Task: estimate the r²SCANh result for BaMg2N2 (P-3m1, #164).
Answer: calculated band gap 1.94 eV

Task: estimate the HSE06 result for Cs2Hg3F6 (I4/mmm, #139).
Answer: calculated band gap 2.38 eV

Q: What does HSE06 give for NaAuHfF6 (P-6, #174)?
A: The calculated band gap is 3.40 eV.

Q: What does HSE06 give for ZrRuTe (F-43m, #216)?
A: The calculated band gap is 1.75 eV.

Q: What does PBE give for HfTiV4 (F-43m, #216)?
A: The calculated band gap is 0.00 eV.

Task: estimate the r2SCAN result for MgAgAs-type YAuPb.
Answer: calculated band gap 0.00 eV

Q: What does HSE06 give for Na2PtI6 (R3)?
A: The calculated band gap is 1.67 eV.

Task: estimate the HSE06 result for SrAc2S4 (I-42d, #122).
Answer: calculated band gap 3.41 eV

In the lab, ZrAl2 (P63/mmc) shows a band gap of 0 eV (a metal, no gap).
Q: What does PBE give for hexagonal Laves phase zirconium dialuminide?
A: The calculated band gap is 0.00 eV.

Task: estimate the HSE06 result for Li2FeO3 (Fdd2, #43).
Answer: calculated band gap 1.87 eV

Q: What does HSE06 give for Cs2Si2S5 (C2, #5)?
A: The calculated band gap is 4.21 eV.

Task: estimate the HSE06 result for Tl2AcInTe4 (I-42m, #121).
Answer: calculated band gap 0.94 eV